DFT results

compound, symmetry, case, theory, remark, result
MgPb7Se8, P-1, "lead-site indium (site 3 of 4), sublattice concentration 1/14", HSE06, doubtful: it includes the strain energy of another functional's geometry, substitutional energy 0.6 eV
Ba4SbS2, Cmcm, -, PBEsol, -, B0 33 GPa
Rb2HOCl, P21/m, -, HSE06, -, lattice parameter a 6.762 Å; cell length b 4.458 Å; cell length c 8.678 Å; ρ 2.970 g cm⁻³; mean NN distance 2.133 Å; conventional unit cell angle β 107.3 degrees
Cs2PdAuO4, Amm2, "(010) surface, 10.4 Å film", r2SCAN, -, electron work function 3.6 eV